Calculated properties

Ba-substituted polar orthorhombic Hf$_{0.5}$Zr$_{0.5}$O$_2$ with Ba on 9.38% of cation sites and 4.69% of the O sites vacant to compensate it, stress-free, one Zr$_{15}$Hf$_{14}$Ba$_3$O$_{61}$ SQS, monodomain, 1 = long axis, 3 = polarization direction with fluorite as the nonpolar reference by PBEsol (remark: not checked against measurements; a more distorted form of the stress-free polar phase is lower) → C$_{44}$ 70 GPa, C$_{55}$ 54 GPa, C$_{66}$ 65 GPa